First-principles data

rubidium calcium gold sulfide RbCaAuS₂ (space group Cmme)
functional: MVS
directional harmonic mean hole mass ⟨1/mh*⟩⁻¹: 1.429 m_e

Zr-V-Ag compound ZrVAg (space group P4/nmm)
functional: AM05
N(E) within ~0.2 eV of EF: 0.813 states/eV per atom

Mg-Ir-Pt-In compound Mg₄IrPtIn₂ (space group P-6m2)
functional: PET-OMat-S (machine-learned potential)
bulk modulus K: 83 GPa

scandium ruthenium silicide Sc₃Ru₂Si (space group P4/mmm), in the Sc₃Ru₂Ga lattice
functional: HISS
calculated band gap Eg: 0.00 eV

MgCdZnTe2Se (space group C2)
functional: HSE
E_form: -0.81 eV/atom

calcium zinc lead arsenide CaZnPb₂As₄ (space group I-4)
functional: GGA-PBEsol
E_form: -0.08 eV/atom

CuLa₂LiO₂Se₂ (space group P-4m2)
functional: GGA-PBEsol
bulk modulus K: 75 GPa

barium strontium oxide Ba₇SrO₈ (space group P-6m2)
functional: GGA-PBEsol
ε(0): 26.5

β-aluminium titanate (space group Cmcm), uniaxial [010] strain of -1.2%
functional: r2SCAN+D3(BJ)-ATM
one-third of the trace of the high-frequency dielectric tensor: 3.849
isotropically averaged refractive index n(λ → ∞): 1.962
measured: unstrained Al2TiO5 (orthorhombic, Cmcm): refractive index = 1.98 (at 589 nm, least principal value)

calcium tin telluride Ca₂SnTe₃ (space group Immm), uniaxial [010] strain of -2%
functional: GGA-PBEsol
strain energy per atom: 4.523 meV per atom
stress along the uniaxial loading direction (positive for tension): -2.396 GPa

hafnium vanadium carbide HfV₂C₂ (space group R-3m)
functional: vdW-DF-cx
E_form: -0.63 eV/atom

Zr2Si (space group I4/mcm), +0.8% biaxial strain in the (001) plane
functional: r²SCAN
N(E) within ~0.2 eV of EF: 0.436 states/eV per atom
strain energy per atom: 2.075 meV per atom
mean in-plane stress σ∥ (positive = tensile): 2.149 GPa

cesium rubidium magnesium bromide CsRb₂MgBr₅ (space group Immm), (100) biaxial strain, ε = +1.5%
functional: LDA
strain energy per atom: 2.207 meV per atom
mean in-plane stress σ∥ (positive = tensile): 0.658 GPa

SrMg4O5 (space group C2/m)
functional: r²SCAN
one-third of the trace of the high-frequency dielectric tensor: 3.219
isotropically averaged refractive index n(λ → ∞): 1.794

titanium arsenide Ti₂As (space group P4/nmm), in the Sc₂As lattice
functional: GGA-PBEsol
N(E) within ~0.2 eV of EF: 1.168 states/eV per atom

GePbSe₂ (space group P4/nmm)
functional: HSE
calculated smallest direct gap: 0.703 eV